DFT results

Compound; Symmetry; Case; Theory; Remark; Result
W3Mo2O15(100) slab; #62; -; r²SCAN+rVV10; -; "semilocal ionisation energy 8.02 eV; semilocal electron affinity 6.22 eV"
Cs2Mn2ZnAlAs4; #21; -; DFT (r2SCAN); the magnetic order is undecided; "largest atomic moment 4.02 μB; magnetisation 0.39 T; size of the spin polarisation at Fermi level 100 %; lead of parallel spins over the best other order 1 meV per magnetic atom"
AcCo2Si2; #14; -; DFT (r2SCAN); -; magnetic moment 0.00 μB per atom
double perovskite Ba2InTaO6; -; H interstitial; DFT (r2SCAN); -; "binding energy of one added H atom -3.01 eV; volume that one added H atom takes up 6.5 Å³; change of the cell's net moment with one H atom added 1 μB"
Ba2VI6; #14; -; r²SCAN+U+rVV10; -; volume 39.3 Å³ per atom
B3AsP2; P3m1; (10-11) surface; DFT (r2SCAN); may be polar; surface energy 1.87 J/m²
Ni4Al3Ge; #229; -; DFT (LDA); -; volume 11.4 Å³ per atom
Li2NiCoO4; #10; -; r²SCAN+U; -; "density 4.97 g/cm³; energy above competing phases 10 meV/atom"
Hg2Zn2Sn3GeP8; #81; -; r²SCAN+rVV10; -; "shear modulus 40 GPa; Young's modulus 101 GPa"
KBaBiWO6; #146; -; DD-r²SCANH with spin-orbit coupling; -; computed band gap 3.22 eV
BeTiN2; #186; neutral N vacancy defect, nitrogen-rich environment; DFT (r2SCAN); -; formation energy 3.17 eV
SrN; C2/m; -; hybrid DFT (HSE06); -; computed band gap 0.99 eV